Computed values

ZrHf<sub>2</sub>C<sub>3</sub> (Cmcm, orthorhombic)
functional: rev-vdW-DF2
density of electronic states g(E) within roughly 0.4 eV on either side of the Fermi level: 0.139 states/eV per atom

ZrNb3O8 (C222), on the lattice of ZrTi3O8
functional: DFT (PBE)
density of electronic states g(E) within roughly 0.4 eV on either side of the Fermi level: 0.586 states/eV per atom

ordered Zr<sub>0.5</sub>Ti<sub>0.5</sub>Cu (Cm, monoclinic), +1% uniaxial strain along [001], other dimensions held
functional: DFT-LDA
density of electronic states g(E) within roughly 0.4 eV on either side of the Fermi level: 1.100 states/eV per atom
maximum local spin moment: 0.001 μ_B

Pt<sub>3</sub>WTe<sub>8</sub> (Imm2, orthorhombic)
functional: optB88-vdW
density of electronic states g(E) within roughly 0.4 eV on either side of the Fermi level: 0.667 states/eV per atom

Ni<sub>4</sub>CoSi<sub>10</sub> (I4/m, tetragonal), +1% biaxial strain in the (001) plane
functional: DFT (PBEsol)
density of electronic states g(E) within roughly 0.4 eV on either side of the Fermi level: 0.238 states/eV per atom
average in-plane stress (σ<sub>xx</sub> + σ<sub>yy</sub>)/2 (tensile > 0): 1.958 GPa

Ga<sub>2</sub>NAs (Pm, monoclinic)
functional: DFT (PBEsol)
density of electronic states g(E) within roughly 0.4 eV on either side of the Fermi level: 0.097 states/eV per atom

AlB<sub>2</sub>Sb<sub>3</sub> (P3m1, trigonal)
functional: r2SCAN meta-GGA
density of electronic states g(E) within roughly 0.4 eV on either side of the Fermi level: 0.322 states/eV per atom

Al<sub>2</sub>Cu<sub>9</sub>W (P-3m1, trigonal), at 2.5 GPa
functional: r2SCAN meta-GGA
density of electronic states g(E) within roughly 0.4 eV on either side of the Fermi level: 0.304 states/eV per atom